Computed values

OH-terminated α-cristobalite SiO2(101) with 4.9 single Si-OH groups per nm², band of the bend of OH bonded to Si (mixed with the rock of CH3 bonded to Si; Si-O stretch of OH bonded to Si; 2 modes per cell) at the reacting site after the step O-H* + SiMe3(NMe2) → O-SiMe3* + HNMe2, 1.6 nm² surface cell | r2SCAN+rVV10 (remark: such values missed their lab check in r2SCAN+rVV10; the product may have lower forms) | harmonic wavenumber of the band's lowest mode: 881 cm-1 | harmonic wavenumber of the band's highest mode: 899 cm-1 | harmonic wavenumber (as seen by a field normal to the surface): 898 cm-1 | harmonic wavenumber (as seen by a field parallel to the surface): 888 cm-1